Simulation summary

* Li2SrSiO4 (lithium strontium orthosilicate) (I-42m, tetragonal): AM05 atomic volume 11.2 Å3/atom
* CsAuCdSe2 (Cmme): WC calculated energy gap 1.62 eV
* WPd3 (I4/mmm, tetragonal): SCAN calculated energy gap 0.00 eV
* Hf2VMo2 (R-3m, rhombohedral): PBEsol (remark: without LO-TO splitting) highest optical phonon frequency at Γ 218 1/cm
* ZrTiS4 (P2/m): r²SCAN+D3(BJ) atomic volume 20.9 Å3/atom
* CsRbHCl (R3m): LDA (VWN) electron band mass 0.48 m0
* TaV4 (I4/m, tetragonal): PBEsol+DMFT maximum long-time d-shell magnetic moment in the paramagnetic phase 0.352 μ_B, maximum short-time (τ = 0) d-shell moment 1.917 μ_B, quasiparticle mass renormalisation 1.325
* Ba3TiSe5 (I4/mcm, tetragonal): r2SCAN density 5.063 g/cm3, mean NN distance 2.795 Å, lattice constant a 8.803 Å, c-axis lattice parameter 14.47 Å, mean bond length between the Ti site and its 4 nearest neighbours 2.360 Å